When an O atom (bonded to 1 Ga and 2 Zn; 3.42 Å from the defect) at an O vacancy (charge +2; the missing O was bonded to 1 Ga and 2 Zn; nearest metals Ga at 2.3 Å, Zn at 2.4 Å, Zn at 2.9 Å, Ga at 2.9 Å and Ga at 3.1 Å) in amorphous Ga-Zn oxide (Ga:Zn = 1:1) is calculated with LAK on r2SCAN geometries (remark: such values missed their lab check; a learned potential made the glass), the C_Q(¹⁷O) is 4.68 MHz.
We ran HSE06 on r2SCAN geometries on an O atom (bonded to 3 In; 3.74 Å from the defect) at interstitial H (charge -1; as a hydroxyl; nearest metals In at 2.6 Å, In at 2.8 Å, In at 2.8 Å, In at 2.8 Å and In at 2.8 Å) in In-Zn-O in the amorphous phase (In:Zn at. ratio 5:1) (remark: such values missed their lab check; a learned potential made the glass; it may ionize in a larger cell; metals trap two of the electrons, and in HSE06 such forms are almost never as stable as charge +1; includes a lasting rearrangement of the glass; the sign means little, as η is near 1) and found that its C_Q(¹⁷O) is -2.71 MHz.
When an O atom (bonded to 1 In, 1 Ga and 1 Zn; 3.33 Å from the defect) at an O vacancy holding one H (charge -1; as H on metal; the missing O was bonded to 2 In, 1 Ga and 1 Zn; nearest metals Zn at 2.0 Å, In at 2.2 Å, In at 2.3 Å, Ga at 2.5 Å and Ga at 3.3 Å) in amorphous In-Ga-Zn oxide (In:Ga:Zn = 4:1:1) is calculated with DFT-r2SCAN (remark: such values missed their lab check; a learned potential made the glass; it may ionize in a larger cell; metals trap two of the electrons, and in HSE06 such forms are almost never as stable as charge +1), the C_Q(¹⁷O) is 5.15 MHz and the EFG asymmetry parameter η is 0.50.
When an O atom (bonded to 2 In and 1 Zn; 3.11 Å from the defect) at an O vacancy with two H 2.1 and 4.1 Å away (charge +2; as one H on metal and a hydroxyl; the missing O was bonded to 1 In and 2 Ga; the metals nearest to the vacant site are Ga at 2.4 Å, In at 2.5 Å, Ga at 2.6 Å, In at 3.2 Å and In at 3.3 Å) in a-In–Ga–Zn–O with cation ratio In:Ga:Zn = 3:2:1 is calculated with LAK on r2SCAN geometries (remark: such values missed their lab check; a learned potential made the glass), the C_Q(¹⁷O) is 4.79 MHz.
We ran LAK on r2SCAN geometries on an O atom (neighbours Ga at 1.82 Å (which has 4 O), Ga at 1.85 Å (4 O), Ga at 1.91 Å (4 O); 2.44 Å from the defect) at an O vacancy (charge +2; the missing O was bonded to 3 Ga; nearest metals Ga at 2.1 Å, Ga at 2.4 Å, Ga at 3.0 Å, Ga at 3.1 Å and Ga at 3.6 Å) in In-Ga-O in the amorphous phase (In:Ga at. ratio 1:5) (remark: such values missed their lab check; a learned potential made the glass; includes a lasting rearrangement of the glass) and found that its C_Q(¹⁷O) is 5.46 MHz and its EFG asymmetry parameter η is 0.17.
We ran HSE06 on r2SCAN geometries on an O atom (bonded to 2 In and 1 Zn; 3.96 Å from the defect) at an O vacancy holding one H (charge -1; as H on metal; the missing O was bonded to 2 In and 2 Zn; nearest metals Zn at 1.8 Å, Zn at 1.9 Å, In at 2.4 Å, In at 3.1 Å and Zn at 3.5 Å) in amorphous In-Ga-Zn oxide (In:Ga:Zn = 2:1:3) (remark: such values missed their lab check; a learned potential made the glass; the structure isn't a minimum in HSE06; it may ionize in a larger cell; metals trap two of the electrons, and in HSE06 such forms are almost never as stable as charge +1) and found that its C_Q(¹⁷O) is 4.48 MHz.
When an O atom (bonded to 2 Ga; 3.30 Å from the defect) at an O vacancy holding one H (charge -1; as H on metal; the missing O was bonded to 2 In, 1 Ga and 1 Zn; nearest metals In at 1.7 Å, Zn at 2.2 Å, Ga at 2.3 Å, In at 3.1 Å and Ga at 3.4 Å) in a-In–Ga–Zn–O with cation ratio In:Ga:Zn = 2:3:1 is calculated with DFT-r2SCAN (remark: such values missed their lab check; a learned potential made the glass; it may ionize in a larger cell; metals trap two of the electrons, and in HSE06 such forms are almost never as stable as charge +1), the C_Q(¹⁷O) is -5.29 MHz and the EFG asymmetry parameter η is 0.52.
When an O atom (bonded to 1 Ga and 2 Zn; 3.18 Å from the defect) at an O vacancy holding one H (charge +1; as H on metal; the missing O was bonded to 2 Ga and 1 Zn; nearest metals Ga at 1.8 Å, Zn at 2.1 Å, Ga at 2.7 Å, Ga at 3.6 Å and Ga at 3.6 Å) in amorphous Ga-Zn oxide (Ga:Zn = 2:1) is calculated with DFT-r2SCAN (remark: such values missed their lab check; a learned potential made the glass), the C_Q(¹⁷O) is 5.88 MHz and the EFG asymmetry parameter η is 0.38.
When an O atom (bonded to 3 Ga; 2.55 Å from the defect) at interstitial H (charge -1; as H on metal; nearest metals Zn at 1.7 Å, Ga at 1.7 Å, Ga at 2.7 Å, Zn at 2.8 Å and Zn at 3.1 Å) in Ga-Zn-O in the amorphous phase (Ga:Zn at. ratio 1:2) is calculated with HSE06 on r2SCAN geometries (remark: such values missed their lab check; a learned potential made the glass; usually not the lowest form at this charge), the C_Q(¹⁷O) is 5.66 MHz.
When an O atom (bonded to 3 Ga and 1 Zn; 2.39 Å from the defect) at an O vacancy (charge 0; the missing O was bonded to 3 Ga; nearest metals Ga at 1.5 Å, Ga at 1.6 Å, Ga at 2.8 Å, Ga at 3.1 Å and Ga at 3.7 Å) in Ga-Zn-O in the amorphous phase (Ga:Zn at. ratio 5:1) is calculated with HSE06 on r2SCAN geometries (remark: such values missed their lab check; a learned potential made the glass), the C_Q(¹⁷O) is 4.94 MHz.
When an O atom (bonded to 3 In; 2.81 Å from the defect) at an O vacancy (charge 0; the missing O was bonded to 2 In and 1 Ga; nearest metals In at 1.6 Å, Ga at 1.7 Å, In at 2.2 Å, In at 3.1 Å and Zn at 3.5 Å) in a-In–Ga–Zn–O with cation ratio In:Ga:Zn = 3:1:1 is calculated with HSE06 on r2SCAN geometries (remark: such values missed their lab check; a learned potential made the glass), the C_Q(¹⁷O) is 6.03 MHz.
When an O atom (bonded to 2 In and 1 Zn; to 3 In and 1 Zn without the defect; 3.31 Å from the defect) at an O vacancy (charge +2; the missing O was bonded to 2 In and 1 Zn; nearest metals In at 2.4 Å, Zn at 2.5 Å, In at 2.6 Å, In at 3.3 Å and In at 3.6 Å) in a-In–Ga–Zn–O with cation ratio In:Ga:Zn = 10:1:1 is calculated with DFT-r2SCAN (remark: such values missed their lab check; a learned potential made the glass; the structure isn't a minimum in HSE06; includes a lasting rearrangement of the glass), the C_Q(¹⁷O) is 5.73 MHz and the EFG asymmetry parameter η is 0.26.
We ran HSE06 on r2SCAN geometries on an O atom (bonded to 1 In and 2 Ga; 2.08 Å from the defect) at an O vacancy (charge +2; the missing O was bonded to 2 In and 1 Ga; nearest metals Ga at 1.9 Å, In at 2.5 Å, In at 2.8 Å, In at 3.2 Å and In at 3.6 Å) in In-Ga-O in the amorphous phase (In:Ga at. ratio 2:1) (remark: such values missed their lab check; a learned potential made the glass; includes a lasting rearrangement of the glass) and found that its C_Q(¹⁷O) is 5.95 MHz.
When an O atom (bonded to 4 Zn; 3.74 Å from the defect) (the lower in coupling of 2 such) at an O vacancy (charge 0; the missing O was bonded to 4 Zn; nearest metals Zn at 1.5 Å, Zn at 1.5 Å, Zn at 1.9 Å, Zn at 2.4 Å and Zn at 3.4 Å) in Ga-Zn-O in the amorphous phase (Ga:Zn at. ratio 1:5) is calculated with LAK on r2SCAN geometries (remark: such values missed their lab check; a learned potential made the glass), the C_Q(¹⁷O) is -2.44 MHz.
We ran LAK on r2SCAN geometries on an O atom (bonded to 2 In and 2 Zn at 1.94 to 2.19 Å) in In-Zn-O in the amorphous phase (In:Zn at. ratio 1:5) (defect-free, quenched sample 3) (remark: such values missed their lab check; a learned potential made the glass) and found that its C_Q(¹⁷O) is 2.18 MHz.
We ran r2SCAN with semicore states on an O atom (bonded to 4 In at 2.09 to 2.26 Å) in In-Ga-O in the amorphous phase (In:Ga at. ratio 3:1) (defect-free, quenched sample 5) (remark: such values missed their lab check; a learned potential made the glass) and found that its C_Q(¹⁷O) is -1.75 MHz.
We ran r2SCAN with semicore states on an O atom (bonded to 3 Ga at 1.86 to 1.88 Å) in a-In–Ga–Zn–O with cation ratio In:Ga:Zn = 1:4:1 (defect-free, quenched sample 6) (remark: such values missed their lab check; a learned potential made the glass) and found that its C_Q(¹⁷O) is 6.47 MHz.
We ran HSE06 on r2SCAN geometries on an O atom (bonded to 2 In and 1 Ga; 2.34 Å from the defect) at an O vacancy (charge +2; the missing O was bonded to 2 In and 1 Ga; nearest metals In at 2.1 Å, Ga at 2.2 Å, In at 2.5 Å, In at 2.9 Å and In at 3.1 Å) in In-Ga-O in the amorphous phase (In:Ga at. ratio 1:2) (remark: such values missed their lab check; a learned potential made the glass; includes a lasting rearrangement of the glass) and found that its C_Q(¹⁷O) is 5.92 MHz.
When an O atom (bonded to 1 In and 3 Zn; 3.19 Å from the defect) at an O vacancy holding one H (charge -1; as H on metal; the missing O was bonded to 2 In and 2 Zn; nearest metals Zn at 1.9 Å, In at 2.1 Å, In at 2.3 Å, Zn at 2.7 Å and Zn at 3.2 Å) in In-Zn-O in the amorphous phase (In:Zn at. ratio 1:2) is calculated with HSE06 on r2SCAN geometries (remark: such values missed their lab check; a learned potential made the glass; it may ionize in a larger cell; metals trap two of the electrons, and in HSE06 such forms are almost never as stable as charge +1), the C_Q(¹⁷O) is 2.00 MHz.
When an O atom (bonded to 2 In, 1 Ga and 1 Zn; 2.75 Å from the defect) at an O vacancy holding two H (charge 0; as two H on metals; the missing O was bonded to 1 In and 3 Zn; nearest metals Zn at 1.8 Å, In at 1.9 Å, Zn at 2.0 Å, Zn at 3.2 Å and Zn at 3.2 Å) in underdense amorphous InGaZnO4 of density 4.75 g/cm³ is calculated with HSE06 on r2SCAN geometries (remark: such values missed their lab check; a learned potential made the glass; includes a lasting rearrangement of the glass), the C_Q(¹⁷O) is 3.61 MHz.
We ran r2SCAN with semicore states on an O atom (bonded to 1 In and 3 Zn at 1.87 to 2.23 Å) in amorphous In-Zn oxide (In:Zn = 1:3) (defect-free, quenched sample 7) (remark: such values missed their lab check; a learned potential made the glass; the sign means little, as η is near 1) and found that its C_Q(¹⁷O) is -2.70 MHz.
We ran HSE06 on r2SCAN geometries on an O atom (bonded to 3 Ga; 2.89 Å from the defect) at an O vacancy (charge +2; the missing O was bonded to 3 Ga; nearest metals Ga at 1.8 Å, Ga at 2.5 Å, Ga at 2.5 Å, Ga at 2.5 Å and Ga at 3.1 Å) in amorphous Ga2O3 (remark: such values missed their lab check; a learned potential made the glass; includes a lasting rearrangement of the glass) and found that its C_Q(¹⁷O) is 7.27 MHz.